First-principles data

In6P5As in C222 by HISS -> computed lowest direct bandgap 1.539 eV
BaCaSi in Pnma by hybrid DFT (HSE06) -> computed lowest direct bandgap 0.674 eV
TaRhSn in F-43m by MS-PBEl -> computed lowest direct bandgap 1.492 eV
LiSr2CuO4 in P4/mmm, in the LiSr2AgO4 lattice by DFT (PBEsol) (remark: doubtful: the gap is so narrow that the bands may be crossed or inverted) -> computed lowest direct bandgap 0.513 eV
rhombohedral KNbO3 in R3m by r2SCANh -> computed lowest direct bandgap 4.249 eV
Ba3Ga2WO9 in P-3m1 by r2SCAN+D3(BJ) -> computed lowest direct bandgap 2.993 eV
InGaAl2Sb4 in Amm2 by DD-RSH-CAM -> computed lowest direct bandgap 0.759 eV
AlSb in P42/mnm by HISS -> computed lowest direct bandgap 1.778 eV; vs experimental value: AlSb (F-43m): smallest direct gap 2.21 eV (298 K)
AlB2N3 in P3m1, (11-20) in-plane biaxial strain of +2% by GLLB-SC -> computed lowest direct bandgap 6.194 eV
InAl2PAs2 in I-4m2 by DSH -> computed lowest direct bandgap 2.100 eV
CdN6 in C2 by rev-vdW-DF2 -> computed lowest direct bandgap 2.114 eV
Cs2RbZn3H9 in R-3m by r2SCAN+rVV10 (remark: doubtful: the gap is so narrow that the bands may be crossed or inverted) -> computed lowest direct bandgap 1.246 eV